| Compound | Case | Method | Remark | Calculated electronic gap of the starting thin slab model, counting surface states [eV] | Highest occupied level of the slab relative to the vacuum level before reaction [eV] | Position of the slab's lowest empty level prior to reaction, with the vacuum level set to zero [eV] | Calculated band gap of the thin slab at the transition state, including surface states [eV] | Calculated electronic gap of the thin slab model with surface-bound products, counting surface states [eV] |
|---|---|---|---|---|---|---|---|---|
| amorphous SiO2 with 4.1 OH per nm² | etch step (*O)2SiF2 + H2(g) → (*O)SiHF2 + *OH (H2 breaking the Si-O back bond; once the site has reacted with 1 HF), at the Si that starts bonded to F at 1.57, F at 1.58, O at 1.60 and O at 1.61 Å, whose 1.61 Å bond breaks, 1.45 nm² cell | HSE06-D3(BJ)//r2SCAN+rVV10 | one patch of a glass that a learned potential made; one site of one small amorphous model; the surface is metastable, as it has a lower form | 7.42 | -8.96 | -1.55 | 7.49 | 7.59 |